Computed values

ReSSe (space group P-6m2) was studied in PBE+D3(BJ), where its mean atomic volume equals 17.8 Å³/atom.
The (111) surface plane of L12 Co3Pt (8.3 Å film) was studied in DFT-PBEsol, where its work function equals 5.26 eV.
Within DFT-r2SCAN, AlGaAsSb (space group Pm) is found to have a mean atomic volume of 26.0 Å³/atom.
Within DFT-PBE, Si substituting for In in CuPt-ordered InAlP2 (space group R3m) (1 in 7) is found to have an a-axis lattice constant of 4.001 Å, a length of lattice vector c of 19.84 Å, an average bond length at the dopant site (4 nearest neighbors) of 2.301 Å and a relative change in mean atomic volume of -2.601 %.
The (110) surface plane of Sc2GaAlN4 (space group P4/mmm) (6.5 Å film) was studied in DFT-PBE, where its electron affinity χ equals 3.49 eV.
ScInAl2O6 (space group R3) was studied in DFT-PBE, where its E_f equals -2.69 eV per atom.
The (111) surface plane of L12 MnNi3 (space group Pm-3m) (6.1 Å film) was studied in DFT-PBEsol, where its net spin moment equals 1.28 μ_B/atom.
Within DFT-PBEsol, a neutral C vacancy (VC) (site 1 of 2) in Hf4C3N (space group R-3m) (32-atom cell, from the pure elements) is found to have a formation energy of 2.00 eV.
The (110) surface plane of 3C-carborundum (space group F-43m) (9.3 Å film, hydrogen-capped) was studied in DFT-r2SCAN (remark: doubtful: it includes the strain energy of another functional's geometry), where its surface energy referenced to the bulk and molecular H2 equals -0.030 J m-2.
Within DFT-PBEsol, GaBNSb (space group R3m) is found to have an average DOS within approximately ±0.2 eV of the Fermi level of 0.140 states/eV per atom.
Within PBE+D3(BJ), the (0001) surface plane of hcp copper (space group P6_3/mmc) (19.1 Å film) is found to have a work function of 4.81 eV. When Cu (Fm-3m) is measured, the work function is 4.7 eV (approximate value, photoelectric).
The (100) surface plane of Pd3Cu (space group I4/mmm) (3.8 Å film) was studied in DFT-PBEsol, where its average DOS within approximately ±0.2 eV of the Fermi level equals 1.679 states/eV per atom.
Within revPBE+D3(BJ), the (001) surface plane of rock-salt lutetium monobismuthide (space group Fm-3m) (15.6 Å film) is found to have an average DOS within approximately ±0.2 eV of the Fermi level of 0.125 states/eV per atom.
A neutral N vacancy (next to 3 Hf, 2 Ti and 1 Zr) in Hf2ZrTi2N5 (space group C2/m) (30-atom cell, from the pure elements) was studied in RPBE (remark: doubtful: it includes the strain energy of another functional's geometry), where its formation energy equals 3.17 eV.
Within revTPSS, a neutral Sc vacancy (VSc) in ScInO3 (space group R-3) (40-atom cell, from the pure elements) (remark: doubtful: it includes the strain energy of another functional's geometry) is found to have a formation energy of 13.58 eV.
Within WC, the (111) surface of Au (space group Fm-3m) (11.8 Å film) is found to have an average DOS within approximately ±0.2 eV of the Fermi level of 0.308 states/eV per atom.